DFT results

intermetallic IrPd₃ (space group #221)
functional: SevenNet-0 (machine-learned potential)
bulk modulus B: 192 GPa

silver yttrium bismuth telluride Ag₂YBiTe₄ (space group #10)
functional: PET-OMat-S (machine-learned potential)
bulk modulus B: 47 GPa

MoTiSi₃C₅ (space group #156)
functional: PET-OMat-S (machine-learned potential)
bulk modulus B: 186 GPa

intermetallic In₃Zn₂Sn (space group #123)
functional: PBEsol
bulk modulus B: 52 GPa